Computed values

At the r²SCAN+D3(BJ) level, γ′-GaSe shows a theoretical minimum direct band gap of 1.315 eV. Experimentally, GaSe (phase not stated) has a smallest direct gap of 2.02 eV (single crystal, 298 K).
At the PET-OMat-S (machine-learned potential) level, InLaTe (space group P4/nmm) shows a G_Hill of 19.24 GPa, an aggregate Young's modulus Y (VRH) of 49.99 GPa, an elastic constant C11 of 76.61 GPa, an elastic constant C12 of 63.66 GPa, an elastic constant C13 of 18.85 GPa and an elastic constant C33 of 49.39 GPa.
At the BEEF-vdW level, ZrS2 (space group I4/m) shows a theoretical VBM–CBM gap of 1.3 eV. Measurements on ZrS2 (phase not stated) find a band gap of 1.68 eV (single crystal, 298 K, indirect, E perpendicular to c, optical transmission).
At the HSE06 level, RbCsH4N2 (space group Pm) (on the lattice of CsKH4N2) shows a theoretical minimum direct band gap of 3.367 eV.
At the MACE-MPA-0 (machine-learned potential) level, B5AlAs2Sb4 (space group P3m1) (remark: without LO-TO splitting) shows a maximum zone-center phonon frequency (no LO-TO splitting) of 508 1/cm.
At the PET-OMat-S (machine-learned potential) level, Sn2TiVC4 (space group P3m1) shows a softest optical mode frequency at q = 0 (negative if unstable) of 41.60 1/cm.
According to HSE06, YSc5O9 (space group P3m1) has a theoretical VBM–CBM gap of 5.0 eV.
At the r²SCAN+D3(BJ)-ATM level, TlCsO2 (space group R-3m) shows a ΔHf of -1.1 eV per atom.
At the PBEsol level, FrInO2 (space group I-42d) (+2% uniaxial strain along [100], other dimensions held) shows a static dielectric constant κ of 15.
At the HSE06 level, InAl3P3Bi (space group P3m1) shows a mean atomic volume of 24 Å³/atom.
At the LDA level, GaInAg2Se4 (space group I-42m) shows a ΔHf of -0.3 eV per atom.
According to r2SCAN, CdHg3S3Se (space group R3m) has a ΔHf of -0.4 eV per atom.
At the r2SCAN level, InZnAgLi (space group F-43m) shows a ΔHf of -0.2 eV per atom.
At the r²SCAN+rVV10 level, Pt2CoHf (space group P4/mmm) shows a magnetic moment of 0.2 μ_B/atom.
According to HSE06, In5SnSb3Te (space group P1) (-2.4% uniaxial strain along [010]) has a theoretical VBM–CBM gap of 0.2 eV.
According to MS1, ZnSrSi2N4 (space group I-4) has a mean atomic volume of 12 Å³/atom.
According to r2SCAN, Ir6TiHfSc4 (space group C2/m) has a cell parameter a of 8.817 Å, a b-axis lattice constant of 6.813 Å, a c lattice constant of 6.939 Å, a density of 13.10 g/cm³, an average nearest-neighbor distance of 2.741 Å and a lattice parameter β (conventional cell) of 108.5 degrees.
At the SevenNet-l3i5 (machine-learned potential) level, AgCoV4 (space group P4/mmm) (remark: without LO-TO splitting) shows a maximum zone-center phonon frequency (no LO-TO splitting) of 256 1/cm.
According to MACE-MPA-0 (machine-learned potential), ZrTa2GaC2 (space group P63mc) has a mean atomic volume of 14 Å³/atom.
At the PBEsol level, AlInRb2S4 (space group P2/m) shows a softest optical mode frequency at q = 0 (negative if unstable) of 62.24 1/cm, a mean high-frequency relative permittivity of 5.554 and a directionally averaged long-wavelength refractive index of 2.357.
At the HSE06 level, PbCaC4N4S4 (space group C2) (remark: without LO-TO splitting) shows a maximum zone-center phonon frequency (no LO-TO splitting) of 2152 1/cm.
According to SOGGA, Ag2S (space group P212121) has a theoretical VBM–CBM gap of 0.0 eV. Experimentally, Ag2S (α, acanthite, P21/c) has a band gap of 0.9 eV (300 K, direct).
At the LDA level, Ca2SrO3 (space group P-3m1) (remark: without LO-TO splitting) shows a maximum zone-center phonon frequency (no LO-TO splitting) of 507 1/cm.
According to r2SCAN, AlGa2N2P (space group P3m1) (+2% biaxial strain in the (11-20) plane) (remark: doubtful) has an EPC constant λ of 0.111 and an electron mean free path λ (300 K) of 49.34 nm.